DFT results

Formula & Symmetry & System & Functional & Remark & Result \\
\hline
CuMgO2 & I41/amd & - & a study of an altermagnet's splitting in HSE06 (with r2SCAN's k-mesh correction) & from a coarse k-mesh & average altermagnetic spin splitting (HSE06) 0.060 eV \\
In2W2O5 & P21/c & - & r2SCAN+rVV10 & - & E_form -1.75 eV per atom \\
GeMoO5 & Ima2 & - & r2SCAN meta-GGA & - & calculated minimum direct energy gap 3.18 eV \\
Cr2Al & P-3m1 & double counting: fixed, kelvin: 600 & PBEsol+DMFT at 600 K with a fixed double counting, paramagnetic & - & paramagnetic DMFT band gap 0.0 eV; correlation-induced mass enhancement calculated with DMFT 1.40; Sommerfeld constant per formula unit calculated within DMFT 9.3 mJ/(mol K²); largest screened local moment along one axis from paramagnetic DMFT 0.30 Bohr magnetons; largest unscreened (instantaneous) local moment along one axis within DMFT 2.07 Bohr magnetons \\
Fr2Te & Pnma & - & HSE06 hybrid DFT & - & calculated minimum direct energy gap 2.17 eV \\
CuMgNiCoSe4 & P21/m & - & r2SCAN+rVV10 & - & cell volume per atom 19.0 Å3/atom \\
GeTcO4 & C2/m & - & r2SCAN meta-GGA & - & D_calc 6.42 g/cc; formation energy with respect to competing phases 19 meV per atom; cohesion energy 5.31 eV per atom \\
Ti2V2C7S8 & P3 & double counting: fixed, bands: r2scan, kelvin: 600 & r2SCAN+DMFT at 600 K with a fixed double counting & - & DMFT magnetic-ion character of the band-edge states (lesser of the two edge values, 0 if there is no gap or a broad band defines it) 0.00 % \\
SrZnS2 & Pmn21 & - & r2SCAN meta-GGA & - & D_calc 3.82 g/cc; formation energy with respect to competing phases 40 meV per atom; cohesion energy 3.98 eV per atom \\
SrBeGe & P63/mmc & - & the RPA on the rivals' mixture (on r2SCAN's orbitals) & - & RPA energy relative to competing phases -15 meV per atom \\
Ti2TaC & C2/m & - & r2SCAN meta-GGA & - & E_form -0.51 eV per atom \\
Cu2Ni5O8 & I4/m & - & r2SCAN+U & - & bulk modulus 178 GPa \\
barium rhodate (BaRhO3) & Pnma & - & DFT (PBEsol) & - & D_calc 6.76 g/cc; formation energy with respect to competing phases -19 meV per atom; density of states at the Fermi level 0.62 per eV per atom \\
AlCrO4F & C2/m & - & r2SCAN+rVV10 & - & cell volume per atom 12.9 Å3/atom \\
NaLaRe2O6 & Pmc21 & - & HSE06 hybrid DFT & - & E_form -2.05 eV per atom \\
Mg2TiNbO5N & P1 & - & HSE06 hybrid DFT & - & calculated minimum direct energy gap 4.12 eV; calculated band gap including spin-orbit coupling 4.12 eV \\